Calculated properties

LiSnBr3 (P-1), S dopant on a Br site (next to 1 Li), 1 out of 18
functional: DFT-PBEsol
remark: doubtful: it relaxed to a cell whose proportions differ from the given one's by over 8%
theoretical widest gap near the Fermi level: 1.614 eV
theoretical gap between filled and empty levels: 0.115 eV

Ga5AlAs2Sb4 (Pmm2)
functional: r2SCAN+D3(BJ)
theoretical widest gap near the Fermi level: 0.674 eV
theoretical gap between filled and empty levels: 0.674 eV